Calculations on SiF₄* on W(110) with optB88-vdW//rev-vdW-DF2 (remark: the same calculation in rev-vdW-DF2 missed its lab check on binding energies) yield a ΔG_ads (harmonic approximation, 200 °C, 10 Pa) of 0.77 eV, a ΔG_ads (harmonic approximation, 300 °C, 10 Pa) of 0.98 eV and a ΔG_ads (harmonic approximation, 400 °C, 10 Pa) of 1.19 eV.
Calculations on an unsupported nanowire of diameter 1.03 nm with its axis along [001], made of tungsten silicide (space group I4/mmm, #139) (48 atoms per repeat, as W16Si32) with r2SCAN yield a fraction of bulk bonds broken in the ideal cut (bond cutoff 3.13 Å) of 20 % and a fraction of undercoordinated atoms in the ideal bulk-cut structure of 75 %.
Calculations on diffusion of the Ni self-interstitial along the (011) twin boundary in MnP-type NiSi with RPBE (remark: not checked against measurements) yield a defect formation energy at the boundary minus that of the same defect in bulk NiSi of -0.19 eV.
With rev-vdW-DF2, we obtain for Al(CH₃)₃F* on Mo(111) (remark: some starts fell apart, so it may be short-lived) a nearest-neighbour C_ads–Mo_surf distance of 2.53 Å, a nearest-neighbour H_ads–Mo_surf distance of 2.16 Å, a nearest-neighbour F_ads–Mo_surf distance of 2.13 Å, a longest Al-C bond length in the adsorbate of 2.03 Å and an intra-adsorbate Al–F bond length of 1.83 Å.
Calculations on a substitutional hafnium impurity at the silicon site (HfSi) in quartz (silicon(IV) oxide) (space group P3₂21, #154) with DD-RSH-CAM (remark: the carriers may be the host's own; a charge may not be stable) yield a most positive stable charge state of 2 e.
Calculations on CuI⁺ → I⁺ + Cu (gas phase) with ωB97M-V//ωB97X-D3(BJ) (remark: not checked against measurements; includes a large, rough spin-orbit shift) yield a ΔE_diss(0 K) of 4.36 eV.
Calculations on an O atom (neighbours Ga at 1.79 Å (which has 4 O), Zn at 1.97 Å (4 O), Zn at 1.97 Å (5 O); 2.46 Å from the defect) at interstitial H (charge 0; as H on metal; nearest metals Ga at 1.8 Å, Ga at 2.5 Å, Zn at 2.7 Å, Zn at 3.1 Å and Zn at 3.3 Å) in In-Ga-Zn oxide (amorphous, 1:3:6 metal atomic ratio) with LAK on r²SCAN geometries (remark: a learned potential made the glass; this form is never the stable one in HSE06) yield a local s spin magnetization inside the PAW sphere of 0.002 electrons and a l = 1 projected spin population in the atom's PAW augmentation sphere of 0.063 electrons.
Calculations on a substitutional tungsten impurity at the gallium site (WGa) in wurtzite gallium mononitride (space group P6₃mc, #186) (charge +3, no free-carrier scattering, 1e20 defects/cm³) with PBEsol (partly with r²SCAN force constants) + T-matrix and Boltzmann transport (remark: the same calculation in r2SCAN missed its lab check on dopants that give free carriers; the defect's scattering is probably a little low; from a small supercell, whose images affect the defect strongly) yield a mode-averaged phonon-defect scattering rate at 1 THz with only the interatomic force constants (IFCs) perturbed of 0.069 ns⁻¹, a mode-averaged phonon-defect scattering rate at 1.5 THz with only the interatomic force constants (IFCs) perturbed of 0.37 ns⁻¹, a mode-averaged phonon-defect scattering rate at 2 THz with only the interatomic force constants (IFCs) perturbed of 1.3 ns⁻¹, a mode-averaged phonon-defect scattering rate at 3 THz with only the interatomic force constants (IFCs) perturbed of 7.7 ns⁻¹, a mode-averaged phonon-defect scattering rate at 4 THz with only the interatomic force constants (IFCs) perturbed of 45 ns⁻¹ and a mode-averaged phonon-defect scattering rate at 6 THz with only the interatomic force constants (IFCs) perturbed of 82 ns⁻¹.
With r2SCAN, we obtain for a substitutional aluminum impurity at the zirconium site (AlZr) in ordered Hf₀.₅Zr₀.₅O₂ (space group Pc, #7) (polar orthorhombic phase, Hf and Zr in alternate (001) planes, charge -1, atom: O with 1 Al at 2.04 Å, 2 Hf at 2.09 to 2.22 Å and 1 Zr at 2.37 Å, 2.0 Å from the defect) a QTAIM atomic charge of O in the ground state of -1.42 e and a Bader charge difference Δq of O (defective minus pristine crystal) of -0.08 e.
Calculations on a Ga atom (neighbours O at 1.82, 1.84, 1.88 and 1.89 Å; nearest metal In at 2.79 Å; 4.7 Å from the defect) at an O vacancy (charge +1; the missing O was bonded to 3 In and 1 Ga; nearest metals In at 2.0 Å, In at 2.3 Å, In at 2.5 Å, Ga at 2.7 Å and Zn at 3.5 Å) in amorphous InGaZnO4 of low density (4.75 g/cm³) with LAK on r²SCAN geometries (remark: not checked against measurements; a learned potential made the glass; the isotropic part lacks core polarization; this form is never the stable one in HSE06) yield a Ga-69 isotropic HFCC of 73.4 MHz, a smallest-magnitude ⁶⁹Ga A-tensor principal value of 69.8 MHz, a ⁶⁹Ga HFC tensor principal value of intermediate magnitude of 70.6 MHz and a ⁶⁹Ga HFC tensor principal value of greatest magnitude of 79.9 MHz.
Calculations on the reaction chain-C6* → CCCCC* + C* on Al/Ir-terminated IrAl(110) (chain-C6: a chain of bare carbon atoms) with r²SCAN+rVV10//rev-vdW-DF2 (remark: not checked against measurements) yield a reaction energy E_rxn, non-interacting separate adsorbates of 0.58 eV.
Calculations on t-ZrO₂ (space group P42/nmc) co-doped with 12.5% La and 6.25% Ti on cation sites plus 3.12% compensating V_O per O site (stress-free, one quasi-random Zr26La4Ti2O62 cell) with r²SCAN+rVV10 (remark: not checked against measurements; the tetragonal cell is distorted, and is tetragonal only on average) yield a calculated bandgap energy (counting any defect levels) of 3.70 eV.
With r2SCAN, we obtain for Zr₅Sb₃As (space group P6₃/mcm, #193) (r2SCAN structure) a mean Fermi velocity vF of 3.85 ×10⁵ m/s.
Calculations on O-substituted wurtzite AlN (anion-site fraction 6.25%) with compensating cation vacancies (cation-site fraction 2.08%) ((0001) film at 0% biaxial strain, Al47N45O3 cell) with r2SCAN (remark: not checked against measurements) yield an a-axis lattice constant of 3.108 Å and a c lattice parameter of 4.968 Å.
Calculations on the gas-phase dissociative ionization e⁻ + GeH(vinyl) → GeH + C2H3⁺ + 2 e⁻ with r²SCAN-D4//ωB97X-D3(BJ) (remark: not checked against measurements) yield a thermodynamic threshold energy at 0 K of 11.73 eV.
Calculations on Ta₄AlC₃ MAX phase (r2SCAN structure) with r²SCAN + Boltzmann transport with a constant mean free path (remark: this method missed its lab check) yield a low-field ordinary Hall constant at 295 K for a field applied along the a direction (positive if hole-like) of -9.34 ×10⁻¹⁰ m³/C, a low-field ordinary Hall coefficient RH at 295 K for B ∥ c of 0.030 ×10⁻¹⁰ m³/C and a direction-averaged initial slope dρ_H/dB of the ordinary Hall resistivity at 295 K (negative if electron-like) of -6.21 ×10⁻¹⁰ m³/C.
With LDA, we obtain for the layered Ruddlesden-Popper perovskite Ca₄Hf₃O₁₀ (stress-free, space group P21/c, the ideal Ruddlesden-Popper cell's axes a ≤ b) (remark: the same calculation in PBEsol on the r2SCAN+rVV10 structure missed its lab check; the Ruddlesden-Popper cell can't hold tilts that may lower it) an electronic dielectric constant along a of 4.30, an ε^∞_bb of 4.30 and an electronic (ion-clamped) permittivity along c of 4.23.
Calculations on an O atom (bonded to 1 In and 3 Zn; to 2 In and 2 Zn without the defect; 3.06 Å from the defect) at an O vacancy (charge +2; the missing O was bonded to 1 In and 3 Zn; nearest metals Zn at 2.3 Å, Zn at 2.3 Å, Zn at 2.5 Å, In at 2.5 Å and Zn at 3.0 Å) in amorphous indium-zinc oxide (1:1 In:Zn) with r2SCAN (remark: such values missed their lab check; a learned potential made the glass) yield a C_Q(¹⁷O) of 2.05 MHz and an asymmetry parameter of the nuclear quadrupole interaction of 0.77.
Calculations on an O vacancy holding one H (charge 0; as H on metal; the missing O was bonded to 2 Ga and 2 Zn; nearest metals Zn at 1.9 Å, Zn at 2.0 Å, Ga at 2.4 Å, Ga at 2.4 Å and Zn at 3.1 Å) in amorphous gallium-zinc oxide (1:1 Ga:Zn) with HSE06 (remark: not checked against measurements; a learned potential made the glass) yield an energy of charge state q minus the mean energy of states q−1 and q+1 (q is never stable when positive) of 1.51 eV.
Calculations on polar orthorhombic (space group No. 29) Hf₀.₅Zr₀.₅O₂ co-substituted with Al (6.25% of cation sites) and Sc (6.25% of cation sites) plus compensating O-site vacancies (3.12% of O sites) (stress-free, one quasi-random Hf14Zr14Al2Sc2O62 cell) with PBEsol (remark: not checked against measurements; a more distorted form of the stress-free polar phase is lower; uncertain, as one strain is very soft) yield a bulk modulus K (VRH) of 188 GPa and an arithmetic mean of the Voigt and Reuss shear moduli of 80 GPa.
With rev-vdW-DF2//r²SCAN+rVV10, we obtain for the reaction SiH2(g) → SiH2* (addition to dangling bonds; the Si atom bridges the two sites) at two neighbouring atoms of a step's edge (bare Si and bare Si) on Si(001)-(2×1):H surface with SB steps of the nonrebonded type, bare only at the reaction site (4.73 nm² cell) (remark: r2SCAN+rVV10 missed its lab check on barriers; a barrierless path may exist; a spin crossing wasn't calculated) a backward reaction barrier of 1.30 eV.
Calculations on the reaction Al(CH3)BrCl* → Al(CH3)Cl* + Br* on Al-terminated γ-TiAl(110) with harmonic transition-state theory on optB88-vdW//rev-vdW-DF2 (remark: the same calculation in rev-vdW-DF2 missed its lab check on barriers) yield a log10(kf/s⁻¹) at 200 °C of 11.1, a log10(kf/s⁻¹) at 300 °C of 11.4, a log10(kf/s⁻¹) at 400 °C of 11.5, a log10 of the reverse rate constant in s⁻¹ at 300 °C, per site at unit coverages of 12.1 and a log10 of the probability of reaction per surface impingement from the gas at 300 °C of 0.0.
With CCSD(T)//PBE0-D3(BJ), we obtain for the gas-phase reaction GeFCl3 → GeCl3 + F a bond dissociation enthalpy at 298 K of 503.8 kJ mol⁻¹.
With TASK on r²SCAN geometries, we obtain for monoclinic β-Ga₂O₃ (C2/m) with 4.17% of the Ga atoms replaced by Si (1.6×10²¹ cm⁻³) (periodic array of neutral dopants, site beside 4 O, at the undoped r2SCAN lattice, site symmetry m, no spin-orbit coupling) (remark: not checked against measurements) a Fermi energy measured from the bottom of the conduction band for rigid filling of the undoped host bands with as many electrons of 1.279 eV and a Fermi-level DOS of the undoped crystal in the rigid-band approximation (RBA) at the same electron density n of 2.4e+21 per eV per cm³.
Calculations on V₃CAs (space group Cmcm, #63) (r2SCAN structure, axes a < c < b) with r²SCAN + SOC yield a ballistic conductance per unit area across the (001) plane of 0.597 ×10¹⁵ S/m², a ballistic conductance per unit area across the (100) plane of 0.630 ×10¹⁵ S/m², a ballistic conductance per unit area across the (010) plane of 0.458 ×10¹⁵ S/m², a ballistic conductance per unit area across the (110) plane of 0.617 ×10¹⁵ S/m², a ballistic conductance per unit area across the (101) plane of 0.655 ×10¹⁵ S/m² and a ballistic conductance per unit area across the (011) plane of 0.588 ×10¹⁵ S/m².
With PBEsol on r²SCAN+rVV10 geometries, we obtain for a freestanding 6-cation-layer (001) slab cleaved from bulk C2/m β-Ga₂O₃ (indexed on a 12.2 × 3.0 × 5.8 Å cell, 2×1 cell, with 2 HF taken up on each face per 37 Å² cell) (remark: not checked against measurements; sensitive to the arrangement of H) a vacuum-level difference ΔE_vac between the two sides (absolute value) of 0.00 eV.
Calculations on a Si dangling bond (backed by two Si and one Ge, a centre of the Pb family) near the interface of SiO₂ on strained Si₀.₇₅Ge₀.₂₅(001), lattice-matched in-plane to Si (0.9 Å into the Si0.75Ge0.25 from interface 1, total charge 0, reaction: Si• + NH3 → Si-NH2 + H) with r2SCAN (remark: one path at one site in one model; the bonds that change differ from those named; the released atom ends up bonded, not free; may include a change elsewhere in the stack; the products have a lower arrangement; not checked against measurements) yield an energy of the reaction-path end point relative to the neutral dangling bond and NH₃ at infinite separation of 0.07 eV.
With r²SCAN on r²SCAN+rVV10 geometries, we obtain for a surface Ti atom (bonded to 6 N; 1.1 Å below the surface's top heavy atom; one of 12 alike) of TiN(111), with a full layer of NH in the places of the next N (remark: an idealized termination) an atoms-in-molecules (AIM) charge on Ti in the ground state of 1.96 e and a Ti Bader charge (core-hole state, incl. hole charge) of 1.59 e.
Calculations on the reaction [C4H9S]* + Ru(C6H6)(chd) → [C4H9S]Ru(C6H6)* + chd (Ru(C6H6)(chd) = (benzene)(1,3-cyclohexadiene)ruthenium) at a full inhibitor layer of butanethiol (bound by BuSH → C4H9S* + ½ H2; 5.7 per nm²) on clean Ru(0001) surface (1.57 nm² cell, gas at 10 Pa) with transition-state theory on optB88-vdW//r²SCAN+rVV10 (remark: not checked against measurements; from a constrained structure, not a true saddle; with estimated vibrations) yield a kB T² d ln k/dT for the reaction from the adsorbed state at 250 °C of 6.88 eV, a lg(k/s⁻¹) for the reaction starting from the adsorbed state, 250 °C of -53.4 and a log10 of the fraction of impinging molecules that react at 250 °C of -65.7.
Calculations on the gas-phase dissociative ionization e⁻ + Zn(NMe2) → Zn⁺ + NMe2 + 2 e⁻ with ωB97M-V//ωB97X-D3(BJ) (remark: not checked against measurements) yield a thermodynamic threshold energy at 0 K of 9.76 eV.
With r²SCAN+rVV10, we obtain for Mn/1H-WS₂ monolayer with one upper-face S monovacancy (one Mn atom, no substrate) (at the transition state for passing through) a ΔE_def(sheet) of 5.55 eV.
With HSE06 (partly with r²SCAN force constants) + T-matrix, we obtain for a substitutional hafnium impurity at the carbon site (HfC) in 4H-carborundum (4H polytype, hexagonal (h) C site, charge +2, Hf relaxed off the site, like an interstitial beside a vacancy) (remark: not checked against measurements; the defect's scattering is probably a little low; a weak resonance can come from the cell's size; from a small supercell, whose images affect the defect strongly) a frequency of resonant phonon scattering of 3.3 THz.